First-principles data

| compound | system | method | ionization potential (IP) [eV] |
|---|---|---|---|
| vacancy-ordered double perovskite Rb2TeCl6 | (111) surface plane, t_film = 18.3 Å | HSE06@PBE | 6.74 |